{"formula": "GeFBr", "sg": "P2₁/m", "case": "lattice fixed to that of SnFBr", "xc": "r²SCAN+rVV10", "mean electron mass [m_e]": 0.63}
{"formula": "C6H4Br2O2Se", "sg": "Pc", "case": "at 2 GPa", "xc": "r²SCAN+D3(BJ)-ATM", "remark": "doubtful", "mean electron mass [m_e]": 1.00}
{"formula": "W2S3Se", "sg": "Cm", "xc": "r²SCAN+rVV10", "remark": "doubtful", "mean electron mass [m_e]": 0.53}
{"formula": "BeZn₄S₃Se₂", "sg": "R3m", "xc": "PBEsol", "mean electron mass [m_e]": 0.16}
{"formula": "BaSr2CaS4", "sg": "Cmmm", "case": "-1% biaxial strain in the (001) plane", "xc": "HSE06", "remark": "doubtful", "mean electron mass [m_e]": 0.42}
{"formula": "C₃₄H₁₆", "sg": "P2₁/c", "case": "ε_biax = -2.25% in the (001) plane", "xc": "HSE06+D3", "mean electron mass [m_e]": 1.16}
{"formula": "As₂S₂Se", "sg": "R3m", "xc": "rev-vdW-DF2", "mean electron mass [m_e]": 0.19}
{"formula": "C₄H₉N₇", "sg": "P2₁/m", "case": "at 4 GPa", "xc": "r²SCAN+D3(BJ)", "mean electron mass [m_e]": 2.87}
{"formula": "MgP2O6", "sg": "C2/m", "xc": "PBEsol", "mean electron mass [m_e]": 0.47}
{"formula": "Mg₃Hg₂S₄Se", "sg": "I-4m2", "xc": "LDA", "mean electron mass [m_e]": 0.15}
{"formula": "CdPb₄SSe₄", "sg": "I4/m", "case": "lattice fixed to that of MgPb₄SSe₄", "xc": "r2SCAN", "remark": "doubtful", "mean electron mass [m_e]": 0.23}
{"formula": "KScS₂", "sg": "P6₃/mmc", "xc": "HSE06", "mean electron mass [m_e]": 0.67}
{"formula": "HfZr₃SnO₁₀", "sg": "R3m", "xc": "SCAN", "mean electron mass [m_e]": 5.52}
{"formula": "In₃Ga₄P₆As", "sg": "R3m", "xc": "LDA", "mean electron mass [m_e]": 0.06}
{"formula": "HfRuBr₆", "sg": "P-31m", "xc": "TASK", "remark": "doubtful", "mean electron mass [m_e]": 1.74}
{"formula": "GeSb₄S₇", "sg": "P-3m1", "case": "ε_biax = +0.75% in the (0001) plane", "xc": "HSE06", "mean electron mass [m_e]": 0.22}
{"formula": "Pb₂Mg₆Se₇S", "sg": "Cm", "xc": "r2SCAN", "mean electron mass [m_e]": 0.31}
{"formula": "NaGeP", "sg": "P6₃mc", "xc": "r2SCAN", "mean electron mass [m_e]": 0.28}
{"formula": "La₂TaNbO₈", "sg": "C2", "case": "(100) biaxial strain, ε∥ = +1.6%, ε⊥ = 0", "xc": "SCAN", "mean electron mass [m_e]": 2.53}
{"formula": "C6H12N2PdS4", "sg": "P-1", "case": "at 6 GPa", "xc": "EV93", "remark": "doubtful", "mean electron mass [m_e]": 1.34}
{"formula": "ScIn₂Al₂Sb₅", "sg": "R3m", "xc": "r2SCAN", "mean electron mass [m_e]": 6.96}
{"formula": "KInF₃", "sg": "R3", "xc": "LDA", "mean electron mass [m_e]": 0.72}
{"formula": "KInBr₃", "sg": "R3", "case": "lattice fixed to that of KInCl₃", "xc": "WC", "mean electron mass [m_e]": 0.31}
{"formula": "zinc diiodide", "case": "free-standing 2D crystal", "xc": "MS2", "mean electron mass [m_e]": 0.39}